Computed values

When gaseous SbCl(NCO) (name: chloro(isocyanato)antimony) is calculated with ωB97M-V//ωB97X-D3(BJ) (remark: not checked against measurements), the EA_adiab is 1.97 eV. When an In atom (bonded to 6 O at 2.09 to 2.22 Å) in amorphous InGaZnO4 quenched at 3 K/ps (quenched, defect-free, sample ID 8) is calculated with HSE06 on r2SCAN geometries (remark: such values missed their lab check, which had only other elements; a learned potential made the glass), the ¹¹⁵In quadrupolar coupling constant C_Q is -164 MHz. We ran PBEsol (partly with r2SCAN force constants) + T-matrix and Boltzmann transport on Se_Si in c-elemental silicon (q = +1, S = 1/2, n_def = 1 × 10²⁰ cm⁻³, no scattering by free electrons or holes) (remark: the same calculation in r2SCAN missed its lab check on dopants that give free carriers; leaves out scattering by the defect's spin or reorientation; from a small supercell, whose images affect the defect strongly) and found that its lattice thermal conductivity at 300 K with defect scattering from the mass difference only is 82.9 W/m-K and its phonon thermal conductivity at 300 K with defect-induced force-constant changes but no mass difference is 83.5 W/m-K. We ran r²SCAN on InGaZnO4 (space group R3m) doped with 3.1×10²¹ cm⁻³ Nb on 25% of the Ga sites (crystalline, separate Ga and Zn layers, periodic dopants (q = 0, site sym. m), undoped r2SCAN cell, w/o SOC) (remark: not checked against measurements; another form is close in energy, and other methods may prefer it; dopant states pin the Fermi level, so the carrier count is an estimate) and found that its Fermi energy measured from the bottom of the conduction band for rigid filling of the undoped host bands with as many electrons is 1.785 eV and its g(EF) of the undoped host in the rigid-band model at equal electron concentration is 2.9e+21 per eV per cm³. We ran r2SCAN on r2SCAN+rVV10 geometries on reacted SOCl2 (split into OS (on Ir) and 2 × Cl (on Ir)) on adsorbate-free Ir(111) (0.98 nm⁻² coverage) (remark: other products may be lower) and found that its work function Φ of the adsorbate/substrate system is 5.30 eV. When the reaction Zn* + 2 F* + 2 H(Me2amd)(g) → Zn vacancy + Zn(Me2amd)2(g) + 2 HF(g) (Me2amd = N,N'-dimethylacetamidinate) at a top Zn atom (originally bonded to 4 F and 1 O) on fluorine-passivated wurtzite ZnO(10-10) with 11.9 fluorine atoms per nm² (1.34 nm² slab cell) is calculated with RPBE//r2SCAN+rVV10 (remark: r2SCAN+rVV10 missed its lab check on which materials etch; the surface is metastable, as it has a lower form), the overall reaction energy, normalised to the number of atoms removed is 1.74 eV. We ran r2SCAN on r2SCAN+rVV10 geometries on a surface Ni atom (bonded to 4 Si, and to F of the adsorbate; 0.1 Å above the adsorbate-free surface's top heavy atom) beside intact adsorbed MoF6 on bare (010) surface of NiSi (space group Pnma, b < a and b < c) (0.89 nm⁻² coverage) (remark: the thin slab distorts; the surface is metastable, as it has a lower form; partly dissociated, with a bond stretched by over 18%; at best metastable, as a reacted form is lower) and found that its Ni Bader charge (ground state) is -0.30 e and its Bader atomic charge q(Ni) in the core-hole final state, hole charge counted is 0.07 e. When the reaction Ta(N(CH3)2)3(NH2)* → Ta(N(CH3)2)3* + NH2* on N-terminated ε-TaN(10-11) is calculated with rev-vdW-DF2 (remark: this method missed its lab check; a much lower path may exist), the activation energy from the adsorbed reactant is 1.31 eV.